{"compound": "plutonium dodecaboride", "space_group": "#225", "method": "r2SCAN", "nearest neighbours (B–B) [Å]": 1.71, "nearest neighbours (Pu–B) [Å]": 2.78}
{"compound": "Ca3BiP", "space_group": "Pm-3m", "method": "r2SCAN+rVV10", "shear modulus [GPa]": 30.6, "Young's modulus [GPa]": 73.6, "Poisson ratio": 0.20, "density [g/cm³]": 3.83, "hydrostatic bulk modulus [GPa]": 41.0, "universal anisotropy index": 0.89}
{"compound": "Sn2PbBr6", "space_group": "#166", "method": "r2SCAN+rVV10", "volume [Å³/atom]": 34.2}
{"compound": "InY8S4", "space_group": "#87", "method": "r2SCAN+rVV10", "resistivity times mean free path along worst axis [×10⁻¹⁶ Ω m²]": 50.2}
{"compound": "Pt3Rh3B2", "space_group": "#63", "method": "r2SCAN", "resistivity times mean free path along worst axis [×10⁻¹⁶ Ω m²]": 21.9}
{"compound": "FePbNaO4", "space_group": "#26", "method": "r2SCAN+U", "sizes of spin moments (with spin-orbit coupling, Fe) [μB]": 3.99}
{"compound": "NbSiTe", "space_group": "#129", "method": "r2SCAN+rVV10", "interband ε2 (0.5 eV)": 24, "interband ε2 (0.75 eV)": 15, "interband ε2 (1 eV)": 10, "interband ε2 (1.25 eV)": 8.0, "interband ε2 (1.5 eV)": 7.4, "interband ε2 (2 eV)": 9.2}
{"compound": "MnFrTe2", "space_group": "#15", "method": "r2SCAN+rVV10", "calculated whole band gap of the insulating spin [eV]": 1.82}